Computed values

PBEsol predicts that the (010) surface plane of monoclinic Mn2Ag2AlS6 [C2/m, no. 12] (15.2 Å film) has a density of states N(E) averaged over approximately EF ± 0.2 eV of 0.419 states/eV per atom, a spin polarization near EF of -35.47 % and a maximum site-projected spin moment of 2.994 μB.

GLLB-SC gives monoclinic CdHgMg4S4Se2 [Pm, no. 6] a harmonic mean of the directional hole effective masses of 0.454 m₀.

rev-vdW-DF2 gives rhombohedral Sc2Se3 [R-3m, no. 166] a theoretical max. energy gap near EF of 1.140 eV and a theoretical energy gap between occupied and unoccupied states of 1.140 eV. Experiment gives Sc2Se3 (Fddd) a band gap of 2.13 eV.

r2SCAN predicts that the (110) surface plane of tetragonal Nb2WCrC2 [P4mm, no. 99] (6.7 Å film) has a WF of 4.39 eV.